Si-doped MgZnO2 (Pmc2₁), 6.25% Si_Zn, 1.3×10²¹ cm⁻³ (ordered alloy phase, periodic dopants in the neutral charge state, undoped r2SCAN lattice vectors, spin-orbit effects omitted) was studied in HSE06 on r²SCAN geometries (remark: not checked against measurements), where its Fermi level above the conduction band edge (undoped host with as many electrons in rigid bands) equals 1.589 eV and its density of states at the Fermi level (undoped host with as many electrons in rigid bands) equals 3.3e+21 per eV per cm³.
Within ωB97X-D3(BJ), the product complex of the gas-phase protolysis Sc(Me-amd)3 + HI → Sc(Me-amd)2I + HMe-amd (singlet; HMe-amd: N,N'-dimethylacetamidine, Me-amd: N,N'-dimethylacetamidinate) is found to have an entropy at 298 K and 1 bar relative to the separated reactants of -158.9 J/(mol K) and a total Hirshfeld charge on the first reactant's atoms of 0.21 e.
The point defect Ru_Zr in baddeleyite (zirconia) (charge 0, spin 1, about C1 symmetry, nucleus: Zr with 7 O at 2.06 to 2.30 Å, 3.34 Å from the atom with the most spin) was studied in HSE (remark: hardly checked against measurements for such a metal; the isotropic part is numerically unsure by about 3 MHz; the isotropic part lacks core polarization), where its principal ⁹¹Zr hyperfine value (smallest in size) equals -6.45 MHz, its principal ⁹¹Zr hyperfine value (middle in size) equals -6.80 MHz and its principal ⁹¹Zr hyperfine value (largest in size) equals -8.83 MHz.
Within r²SCAN, a nearest-neighbor Li_i–Ca_Ga pair in β-gallium oxide [C2/m] (Ga site (6 × O, 1.94–2.07 Å), q = 0) (remark: such values missed their lab check) is found to have an initial-state O 1s binding-energy shift from the perfect crystal (one atom 0.6 Å from the defect's centre) of -0.44 eV, an initial-state O 1s binding-energy shift from the perfect crystal (one atom 2.4 Å from the defect's centre) of -0.01 eV, an initial-state O 1s binding-energy shift from the perfect crystal (one atom 2.5 Å from the defect's centre) of -0.26 eV, an initial-state O 1s binding-energy shift from the perfect crystal (one atom 2.7 Å from the defect's centre) of -0.52 eV, an initial-state O 1s binding-energy shift from the perfect crystal (one atom 3.0 Å from the defect's centre, the lower in value of 2 sorts there) of 0.18 eV and an initial-state O 1s binding-energy shift from the perfect crystal (one atom 3.0 Å from the defect's centre, the higher in value of 2 sorts there) of 0.28 eV.
the reaction N2H4* → NH2NH* + H* on Mo(110) precovered with 4.5 N(CH3)2 per nm² (1.12 nm² cell) was studied in harmonic transition-state theory on RPBE//rev-vdW-DF2 (remark: the layer rearranges into a higher form than its reference, and a lower one may exist; the reactant is unbound in this method, so this means little), where its log10 of the forward rate constant in s⁻¹ (200 °C) equals 4.0, its log10 of the forward rate constant in s⁻¹ (300 °C) equals 5.4 and its log10 of the forward rate constant in s⁻¹ (400 °C) equals 6.4.
The adsorbed product of the step CoCp2 → Co(C5H5)* + C5H5* on clean Al(111) (adsorbed at an areal density of 0.91/nm²) was studied in r²SCAN on r²SCAN+rVV10 geometries (remark: the product may have lower forms), where its work function with the adsorbate equals 3.77 eV.
SiHCl3 adsorbed on Co/Si-terminated CoSi(100) precovered with 3.2 Me-amd per nm² (1.56 nm² cell, Me-amd: N,N'-dimethylacetamidinate) was studied in r²SCAN+rVV10//rev-vdW-DF2 (remark: the same calculation in rev-vdW-DF2 missed its lab check on clean surfaces; a pose with a barely broken bond is lower; an adsorbed state may be short-lived; it may split as it lands; the layer has a lower arrangement that the search missed; the slab's lower magnetic state isn't used; the clean surface's cell may differ in width; it binds differently on the clean surface), where its change in adsorption energy from the clean surface (positive if weaker) equals 0.67 eV.
Within r²SCAN, Si substituting for Hf at the (110) twin boundary in monoclinic HfO2 (charge state 0, single solute atom in a 1.15 nm² boundary cell) (remark: not checked against measurements; the cut leaves faces that lie above the crystal's plain ones) is found to have a Rice-Wang change in the work of separation per solute atom (negative if embrittling) (solute at its most stable site on either fracture surface) of -0.95 eV, a change in the work of separation per area (solute at its most stable site on either fracture surface) of -0.13 J/m² and a free-surface segregation energy from a substitutional site in bulk HfO2 (negative if bound) (solute at its most stable site on either fracture surface) of -2.16 eV.
Within RPBE, the point defect Ge_Co in face-centered cubic cobalt is found to have a local moment on the solute of -0.1 μB and a change in the total moment from the defect of -3.1 μB.
A Cl atom (in Cl5Si2; bonded to Si; accepting an H bond from O; one of 4 alike) of the adsorbed product of the step O-H* + Si2Cl6 → O-Si(SiCl3)Cl2* + HCl (SiCl3 = trichlorosilyl) on hydroxylated (0001) slab of hexagonal La2O3 (OH coverage: 10.0 nm⁻²) (adsorbed at an areal density of 0.83/nm²) was studied in r²SCAN ΔSCF on r²SCAN+rVV10 geometries (remark: not checked against measurements; one of several forms of this termination; the surface is metastable, as it has a lower form; the product may have lower forms; a little less sure, as it converged slowly), where its core-level Cl 2p3/2 binding-energy shift (relative to Cl bonded to Si in gaseous Si2Cl6) equals -3.35 eV and its final-state (screening) part of the Cl 2p3/2 shift (relative to Cl bonded to Si in gaseous Si2Cl6) equals -1.05 eV.
Within PBEsol on rescaled r²SCAN geometries, an extra B atom in amorphous Ti35Si22N43 (in one cell, at the highest saddle of the easiest endless path, with nearby atoms N 1.44, Ti 2.14, Ti 2.23, Ti 2.30 Å away, without zero-point energy) (remark: not checked against measurements; an unconverged hop may be higher; for H in metallic glasses such barriers are mostly above the measured ones; a learned potential made the glass) is found to have an activation energy of permeation (per atom, from α-rhombohedral B) of 1.23 eV and an activation energy of diffusion of 1.41 eV.
Ga substituting for Hf near the a-HfO2/a-InGa3Zn2O8 interface (a-HfO2 side, 2.6 Å from interface 2, site with 6 O nearest neighbors) was studied in HSE (remark: one site in one model), where its net spin moment (charge state -1) equals 0.00 μB, its length of the Ga atom's shortest bond, to O (charge state -1) equals 1.884 Å and its intrinsic atomic orbital (IAO) charge of the Ga atom (charge state -1) equals 1.07 e.
Within PBE0-D3(BJ)//ωB97X-D3(BJ), the encounter complex for gas-phase conversion of ZrCl4 and Ga(CH3)3 into Zr(CH3)Cl3 and Ga(CH3)2Cl by ligand exchange (singlet spin state) (remark: not checked against measurements) is found to have an enthalpy at 298 K relative to the separated reactants of -39.1 kJ/mol.
The point defect As_Al in α-alumina (μ_tot(q = +2) = 0 μB, μ_tot(q = +1) = 1 μB) was studied in HISS (remark: one charge is never the lowest (negative U); such values missed their lab check), where its vertical emission energy if radiative (electron capture at charge +2) equals 2.29 eV, its vertical photoionization energy (electron release from charge +1) equals 6.73 eV, its vertical emission energy if radiative (hole capture at charge +1) equals 2.71 eV and its vertical photoionization energy (hole release from charge +2) equals 7.15 eV.
a short-circuited Ti(0001)/wurtzite Al0.86B0.14N(0001)/Ti(0001) capacitor (8 cation planes thick, ordered alloy with zigzag chains of the rarer cation, hcp Ti strained to fit the film, single domain, at the interface that the polarization points away from) was studied in r²SCAN+rVV10 (remark: not checked against measurements; an electrode reconstructed; an interface reacted), where its areal density of contacts from the film's N to the electrode's Ti equals 41.3 per nm², its shortest length of contacts from the film's N to the electrode's Ti equals 2.03 Å, its mean length of contacts from the film's N to the electrode's Ti equals 2.23 Å, its areal density of contacts from the film's Al to the electrode's Ti equals 32.3 per nm², its shortest length of contacts from the film's Al to the electrode's Ti equals 2.59 Å and its mean length of contacts from the film's Al to the electrode's Ti equals 2.75 Å.
Within r²SCAN on a learned potential's geometries, an additional Ar atom in a-Ti35Si22N43 (averaged over cells) (remark: a learned potential made the glass; too high, as those sites weren't relaxed in DFT) is found to have a median energy of its other sites above the most stable of 3.97 eV.
Within r²SCAN, amorphous indium gallium zinc oxide (In:Ga:Zn = 4:1:1 in atomic ratio) with interstitial fluorine (site where it relaxes to a fluoride ion in the -1 charge state, F coordinated to two In (2.15, 2.16 Å) and one Zn (2.48 Å), Fermi level at the CBM, referenced to ½F2) (remark: a learned potential made the glass; not checked against measurements; one site in one model; includes a lasting rearrangement of the glass) is found to have a formation energy (charge -1) of -3.12 eV.
Within r²SCAN+rVV10//rev-vdW-DF2, Si3H8* dissociation into SiH3SiH2SiH2* and H* on Si-terminated TaSi2(10-12) with 6.5 preadsorbed I atoms per nm² (slab area 1.53 × 10⁻¹⁴ cm² per cell) (remark: the same calculation in rev-vdW-DF2 missed its lab check on clean surfaces' barriers; the surface itself rearranges; an adsorbed state may be short-lived; the search may have missed a lower arrangement of the layer; the barrier may be far too high, as the top wasn't joined to the reactant; no saddle, as the path falls straight to the products; further bonds break past the saddle) is found to have an energy of the proposed path's top above the separately adsorbed products of 0.87 eV.
gaseous Co(EtCp)I was studied in ωB97M-V//ωB97X-D3(BJ), where its ground-state spin multiplicity equals 4.
A loss peak (mostly the O-H stretch of hydrogen-bonded OH bonded to Si; the lower in wavenumber of 2 such) in the infrared difference spectrum (after less before, reacting groups only, field normal to the surface, 20 cm-1 line width) of the step O-Ru(C5H5)(CO)2* + H2O → O-Ru(OH)(CO)2* + CpH (earlier: RuCpEt(CO)2 binds at O-H and loses Et as C2H6) on α-cristobalite SiO2(101) with a single-silanol density of 4.9 nm⁻² (computational cell 1.6 nm² in area) was studied in r²SCAN+rVV10 (remark: not checked against measurements; the product may have lower forms), where its infrared intensity lost (per cell, as that of one line of the same height) equals 23 km/mol.
Within PBEsol ΔSCF on r²SCAN geometries, a nearest-neighbor Ca_Ga–As_N pair in gallium nitride (charge +3, atom: N with 1 As at 1.89 Å, 2 Ga at 1.94 to 1.96 Å and 1 Ca at 2.24 Å, 1.7 Å from the defect) (remark: such values missed their lab check) is found to have a core-level N 1s binding-energy shift (relative to the perfect crystal) of 1.02 eV.
Within rev-vdW-DF2, a cluster of 5 rhenium atoms on a bare (10-10)-oriented wurtzite ZnO substrate (not reacted with the substrate) (remark: the same calculation in r2SCAN+rVV10 missed its lab check; rests on an intact structure that is metastable against reacting with the surface; the flat form isn't level) is found to have an energy of the heaped or upright form less the flat-lying form of -1.51 eV.
Within rev-vdW-DF2, Ru(hfac)2(CO)2 adsorbed on Ru(0001) precovered with 5.0 H per nm² (1.59 nm² cell, hfac: hexafluoroacetylacetonate) (remark: the search may have missed a lower arrangement of the layer) is found to have a net Bader charge on the adsorbate of -1.77 e, a work function change on adsorption of 0.25 eV and a highest harmonic wavenumber of the adsorbate of 3060 cm-1.
An N atom (in C6H18N3Ti; bonded to 2 C and Ti; one of 3 alike) of the adsorbed product of the step O-H* + Ti(NMe2)4 → O-Ti(NMe2)3* + HNMe2 on (10-10) surface of AlN with one OH group bound to each outermost aluminum atom and one hydrogen atom to each outermost nitrogen atom (adsorbed at an areal density of 1.08/nm²) was studied in PBEsol ΔSCF on r²SCAN+rVV10 geometries (remark: its lab check passed, but had no case like this; the surface is metastable, as it has a lower form; the product may have lower forms), where its core-level N 1s binding energy (from the vacuum level of the adsorbate-free surface, calibrated to one measured line) equals 402.94 eV and its core-level N 1s binding-energy shift (relative to the substrate's own line) equals 1.07 eV.